LDA run on Mg3ZnSe4 (P-43m) finished: average volume per atom = 24.3 Å3/atom
TM run on Y2CuS3 (P-3m1) finished: average volume per atom = 19.3 Å3/atom